Calculated properties

PuCl3 (0001) surface (No. 176), 8.3 Å slab
functional: MS0
remark: doubtful
average DOS within approximately ±0.2 eV of the Fermi level: 1.753 states/eV per atom
near-EF spin polarization: 100 %

SrNi2In2, (001) film, around 10 Å in thickness, indices relative to the ordered structure's axes
functional: GGA-PBEsol
average DOS within approximately ±0.2 eV of the Fermi level: 0.749 states/eV per atom

Mo4ReS9Te (Cm), sheet, 2 layers
functional: r²SCAN
average DOS within approximately ±0.2 eV of the Fermi level: 0.322 states/eV per atom
near-EF spin polarization: 9.98 %
maximum site-projected spin moment: 0.444 μ_B

LaRu2Si2N (No. 139)
functional: LDA
average DOS within approximately ±0.2 eV of the Fermi level: 0.276 states/eV per atom

HfPt7 (100) surface (No. 139), 7.9 Å slab
functional: GGA-PBEsol
average DOS within approximately ±0.2 eV of the Fermi level: 0.981 states/eV per atom

ZrAg4 (001) surface (No. 71), 7.3 Å slab
functional: HSE
average DOS within approximately ±0.2 eV of the Fermi level: 0.394 states/eV per atom

Y2Sb (100) surface (No. 139), 8.7 Å slab
functional: r²SCAN+D3(BJ)-ATM+SOC
average DOS within approximately ±0.2 eV of the Fermi level: 1.336 states/eV per atom

MgScCu2Ga2 (P-3m1), (11-20) surface, 10.6 Å film
functional: LDA
average DOS within approximately ±0.2 eV of the Fermi level: 0.495 states/eV per atom